{"formula": "Ti2V2Al3", "sg": "Cmmm", "xc": "r2SCAN", "average Bader volume of Ti [Å^3]": 12.6, "average Bader volume of V [Å^3]": 14.4, "average Bader volume of Al [Å^3]": 17.1}
{"formula": "PdPt2Ge4", "sg": "C2/m", "xc": "r2SCAN", "Fermi-level DOS including spin-orbit effects [per eV per atom]": 0.30}
{"formula": "La4RhPd3", "sg": "Pmm2", "xc": "r2SCAN", "interband ε2 at 0.5 eV": 35, "interband ε2 at 0.75 eV": 21, "interband ε2 at 1 eV": 18, "interband ε2 at 1.25 eV": 17, "interband ε2 at 1.5 eV": 19, "interband ε2 at 2 eV": 18}
{"formula": "Hf2Ir", "sg": "I4/mcm", "xc": "r2SCAN", "interband ε2 at 0.5 eV": 47, "interband ε2 at 0.75 eV": 61, "interband ε2 at 1 eV": 47, "interband ε2 at 1.25 eV": 36, "interband ε2 at 1.5 eV": 23, "interband ε2 at 2 eV": 16}
{"formula": "Hf3NiAu2Al3", "sg": "P-62m", "xc": "r2SCAN", "mean imaginary dielectric constant ε₂ due to interband transitions at wavelengths of 800 to 2500 nm": 39}
{"formula": "ordered Zr0.5Ti0.5O2", "sg": "P21/c", "xc": "r2SCAN", "average Zr Bader charge [e]": 2.71, "average Ti Bader charge [e]": 2.38, "average O Bader charge [e]": -1.27}
{"formula": "Ac2CuSnO6", "sg": "C2/m", "xc": "r2SCAN", "m* of holes at 6° from the normal to (100) [m_e]": 1.0, "hole effective mass at 6° from the c axis [m_e]": 2.8, "mh* (∥ b) [m_e]": 2.8}
{"formula": "Cs3PuBr7", "sg": "Cm", "xc": "r2SCAN+rVV10", "NN Pu–Br separation [Å]": 2.74, "NN Cs–Br separation [Å]": 3.53}
{"formula": "NaSrBr2Cl", "sg": "Cmcm", "xc": "r2SCAN+rVV10 shifted to the HSE06 gap", "n(0)": 1.76, "ion-clamped dielectric constant": 3.10, "n at 589 nm": 1.79, "optical anisotropy Δn in the long-wavelength limit": 0.026, "Δn at 589 nm": 0.028, "Vd": 38}
{"formula": "RbIn4Br5", "sg": "I4/m", "xc": "r2SCAN+rVV10 shifted to the HSE06 gap", "ordinary refractive index at 589 nm": 2.49, "c-axis refractive index at 589 nm": 2.61}
{"formula": "AgZnInTe3", "sg": "Cm", "xc": "r2SCAN+rVV10", "bulk modulus K [GPa]": 47}
{"formula": "Ho2Co12P7", "sg": "P-6", "xc": "r2SCAN", "theoretical density [g/cm^3]": 8.46}
{"formula": "Ti2IrAuAl2", "sg": "P-6m2", "xc": "r2SCAN", "maximum local spin magnetic moment μ_spin within a sphere [Bohr magnetons]": 0.44}
{"formula": "Sc2PaIO8", "sg": "Cmmm", "xc": "r2SCAN", "a-axis hole effective mass [m_e]": 0.38, "hole mass parallel to the c-axis [m_e]": 2.4, "mh* (∥ b) [m_e]": 44}
{"formula": "Hf2V3Ru", "sg": "R-3m", "xc": "r2SCAN", "Fermi-level DOS including spin-orbit effects [per eV per atom]": 0.72, "binding energy per atom relative to free atoms (SOC included) [eV atom⁻¹]": 5.68}
{"formula": "Mn2GaN", "sg": "C2/m", "xc": "r2SCAN", "enthalpy of formation [eV atom⁻¹]": -0.41}
{"formula": "SrHgGeSe4", "sg": "Ama2", "xc": "r2SCAN+rVV10", "linear pressure coefficient of Eg [meV/GPa]": -62.5, "calculated band-gap deformation potential dE_g/d ln V [eV]": 2.21, "calculated volume deformation potential of the minimum direct band gap [eV]": 2.21, "bulk modulus −V(∂P/∂V) [GPa]": 35.4}
{"formula": "Li2RaGeS4", "sg": "I-42m", "xc": "r2SCAN shifted to the HSE06 gap", "ordinary refractive index at 589 nm": 2.19, "c-axis refractive index at 589 nm": 2.18}
{"formula": "Al2CrCl8", "sg": "Pca21", "xc": "r2SCAN+U+rVV10", "Cr local moment [Bohr magnetons]": 3.47}
{"formula": "akdalaite (Al5O7(OH))", "xc": "r2SCAN", "average Bader volume of Al [Å^3]": 3.2, "average Bader volume of O [Å^3]": 12.6, "average Bader volume of H [Å^3]": 1.4}
{"formula": "PrIrGe", "sg": "Pnma", "xc": "r2SCAN", "bulk modulus K [GPa]": 118}
{"formula": "La2Ni3RuAs4", "sg": "P-4m2", "xc": "r2SCAN", "enthalpy of formation [eV atom⁻¹]": -0.88}
{"formula": "Ac4ThP5", "sg": "I4/m", "xc": "r2SCAN+rVV10", "NN Th–P separation [Å]": 2.95, "NN Ac–P separation [Å]": 3.09}
{"formula": "Cs4SrCa3Br12", "sg": "Im-3m", "xc": "r2SCAN+rVV10 shifted to the HSE06 gap", "n(0)": 1.72, "ion-clamped dielectric constant": 2.96, "n at 589 nm": 1.75, "Vd": 35, "direct absorption onset at α = 1 μm⁻¹ [eV]": 5.89, "calculated absorption edge offset above Eg [eV]": 0.27}
{"formula": "Sc3Co2Ge4", "sg": "C2/m", "xc": "r2SCAN", "Sc 3d contribution to N(EF) in states per eV per Sc atom": 0.70, "Co 3d contribution to N(EF) in states per eV per Co atom": 0.78, "Ge 4s contribution to N(EF) in states per eV per Ge atom": 0.017, "Ge 4p contribution to N(EF) in states per eV per Ge atom": 0.20}
{"formula": "Cs3NaPt2(CN)8·3H2O", "sg": "C2/c", "xc": "r2SCAN+rVV10", "sodium electric field gradient (Vzz) [×10²¹ V/m²]": -1.11, "quadrupole asymmetry parameter for sodium": 0.53, "magnitude of CQ(Na) [MHz]": 2.79, "highest ν_NQR(Na) [MHz]": 1.46}
{"formula": "CrSbS", "sg": "P213", "xc": "r2SCAN", "chromium electric field gradient (Vzz) [×10²¹ V/m²]": 0.128, "quadrupole asymmetry parameter for chromium": 0.00, "magnitude of CQ(Cr) [MHz]": 0.464, "highest ν_NQR(Cr) [MHz]": 0.232, "antimony electric field gradient (Vzz) [×10²¹ V/m²]": 57.6, "quadrupole asymmetry parameter for antimony": 0.00}
{"formula": "Cr3GaC2", "sg": "P63/mmc", "xc": "r2SCAN", "optical reflectivity R at 450 nm [%]": 44, "optical reflectivity R at 550 nm [%]": 47, "optical reflectivity R at 633 nm [%]": 48, "optical reflectivity R at 650 nm [%]": 49}
{"formula": "Cs3BiSc2Te6", "sg": "C2/m", "xc": "r2SCAN+rVV10", "volume [Å³/atom]": 37.2}
{"formula": "Ca5Zn2Bi", "sg": "I4/mcm", "xc": "r2SCAN", "Ca 3d contribution to N(EF) in states per eV per Ca atom": 0.66, "Zn 3d contribution to N(EF) in states per eV per Zn atom": 0.007, "Bi 6s contribution to N(EF) in states per eV per Bi atom": 0.010, "Bi 6p contribution to N(EF) in states per eV per Bi atom": 0.17}
{"formula": "Mg2AuGe", "sg": "P4/mmm", "xc": "r2SCAN", "gold 5d occupation number per atom": 9.8, "DOS-weighted average of E − EF over occupied Au 5d states [eV]": -5.17, "germanium 4s occupation number per atom": 1.8, "DOS-weighted average of E − EF over occupied Ge 4s states [eV]": -8.42, "germanium 4p occupation number per atom": 3.8, "DOS-weighted average of E − EF over occupied Ge 4p states [eV]": -3.06}
{"formula": "SrAu4GaAl8", "sg": "P4mm", "xc": "r2SCAN", "gold 5d occupation number per atom": 9.5, "DOS-weighted average of E − EF over occupied Au 5d states [eV]": -6.07, "gallium 4s occupation number per atom": 1.2, "DOS-weighted average of E − EF over occupied Ga 4s states [eV]": -6.50, "gallium 4p occupation number per atom": 2.8, "DOS-weighted average of E − EF over occupied Ga 4p states [eV]": -2.51}